First-principles data

Formula; Case; Method; Remark; F 1s CLS vs. W-bonded F in gas-phase WF6 (WF of the adsorbate-free surface added) [eV]
bare (010) surface of NiSi (space group Pnma, b < a and b < c); "F atom (in F5W; bonded to W, and to Si of the surface) of reacted WF6 (split into F5W (on Si) and F (on Si)), adsorption density 0.89 nm⁻²"; PBEsol ΔSCF on r2SCAN+rVV10 geometries; "not checked against measurements; the thin slab distorts; the surface is metastable, as it has a lower form; other products may be lower"; -2.52